First-principles data

HISS predicts that a Si dangling bond (backed by two C and one N) with added OH near the interface of nitrided SiO2 on 4H-SiC(11-20) (0.7 Å into the 4H-SiC from interface 1) (remark: one site in one model; the site was built around H, so may be tight; a lower structure may be missing; its depth differs with its charge; not checked against measurements) has a passivation reaction energy (negative if exothermic) exchanging atoms with O2 molecules and H2 molecules (Fermi level at mid-gap of 4H-SiC) of -5.39 eV and a ΔE_r of passivation by H2O releasing 1/2 H2 (ΔE_r < 0 exothermic), E_F = midgap of 4H-SiC of -2.63 eV.